Calculated properties

When orthorhombic copper germanate ((001) biaxial strain, ε = +1%) is calculated with MGGAC (remark: not the ground state), the highest spin magnetic moment among all atomic sites is 0.736 μ_B. We ran PET-OMAD-S+D3(BJ) (machine-learned potential) on InGa3Te3S [P3m1] (+2% biaxial strain in the (0001) plane) and found that its cell volume per atom is 27.9 Å³ per atom.